DFT results

formula, system, functional, remark, result
the aqueous cleavage of the Si-Cl bond of Si(SiH3)3-Cl (a cluster model of silicon after a halogen's etch) by water (helped by F⁻), "3 further explicit waters, etchant at 1 mol/L, direct path with no adduct", ωB97M-V/SMD//B3LYP-D4, "this method missed its lab check; another of the molecules may react from a side branch more easily; rough, as its top isn't a saddle", Gibbs energy of activation at 25 °C taken as the largest increase from the reactants or any preceding minimum 36.2 kJ/mol; decadic logarithm of the Eyring–Polanyi rate per bond in s⁻¹ at 25 °C with etchant at 1 mol dm⁻³ 6.5
water attack on a Si(OH)₃-CH₂Si(OH)₃ cluster representing SiC or SiCO with Si–C bond rupture in aqueous medium, "3 further explicit waters, in pure water, an alternative to the lowest path found, direct path with no adduct", LC-ωPBE-D3(BJ)/SMD//B3LYP-D4, this method missed its lab check, Gibbs energy of activation at 25 °C taken as the largest increase from the reactants or any preceding minimum 193.4 kJ/mol
reaction in which two HF molecules split the Si–O bond of Si(CH₃)₂(OH)–OSiH₃ (a cluster model of a low-dielectric-constant organosilicate) in water, "3 further explicit waters, etchant at 1 mol/L, its parts already together, associative path", LC-ωPBE-D3(BJ)/SMD//B3LYP-D4, this method missed its lab check, Gibbs energy of activation at 25 °C taken as the largest increase from the reactants or any preceding minimum 78.5 kJ/mol; log10 of the Eyring rate constant per bond (s⁻¹) at 25 °C and 1 M preassociated etchant -1.0
the aqueous cleavage of the Si-O bond of Si(CH2CH2CF3)(CH3)2-OSiH3 (a cluster model of a silylated oxide or low-k film) by water, "3 further explicit waters, in pure water, associative path", PBE0-D3(BJ)/SMD//B3LYP-D4, this method missed its lab check, Gibbs energy of activation at 25 °C taken as the largest increase from the reactants or any preceding minimum 149.7 kJ/mol; log10 of the per-bond transition state theory rate in s⁻¹ at 25 °C in pure H2O -13.4
"aqueous cleavage of the Si-H bond of Si(OH)-H on an edge of a ten-atom cage cut from silicon and capped with H, as on a (100) face (a cluster model of silicon) by F⁻ with NH4⁺", "3 further explicit waters, etchant at 1 mol/L, its parts already together, associative path", ωB97M-V/SMD//B3LYP-D4, this method missed its lab check, Gibbs energy of activation at 25 °C taken as the largest increase from the reactants or any preceding minimum 73.5 kJ/mol; log10 of the Eyring rate constant per bond (s⁻¹) at 25 °C and 1 M preassociated etchant -0.1
the aqueous cleavage of the Si-N bond of SiF3-NHSiH3 (a cluster model of silicon nitride) by OH⁻, "6 further explicit waters, etchant at 1 mol/L, a second alternative to the lowest path found, associative path", LC-ωPBE-D3(BJ)/SMD//B3LYP-D4, this method missed its lab check; ωB97M-V's Si-N barriers are far below those from measured etch rates, Gibbs energy of activation at 25 °C taken as the largest increase from the reactants or any preceding minimum 58.8 kJ/mol
"the aqueous cleavage of the Si-Si bond of SiF-Si at a corner of a ten-atom cage cut from silicon and capped with H, as on a (111) face (a cluster model of silicon) by NH2O⁻", "3 further explicit waters, etchant at 1 mol/L, an alternative to the lowest path found, associative path", LC-ωPBE-D3(BJ)/SMD//B3LYP-D4, "this method missed its lab check; rough, as a constrained structure stands in for a saddle", Gibbs energy of activation at 25 °C taken as the largest increase from the reactants or any preceding minimum 55.6 kJ/mol
the aqueous cleavage of the Si-N bond of Si(OSiH3)3-NHSiH3 (a cluster model of silicon oxynitride) by HO2⁻ (keeping its O-O bond), "3 further explicit waters, etchant at 1 mol/L, associative path", ωB97M-V/C-PCM//B3LYP-D4, this method missed its lab check; ωB97M-V's Si-N barriers are far below those from measured etch rates, Gibbs energy of activation at 25 °C taken as the largest increase from the reactants or any preceding minimum 32.6 kJ/mol; decadic logarithm of the Eyring–Polanyi rate per bond in s⁻¹ at 25 °C with etchant at 1 mol dm⁻³ 7.1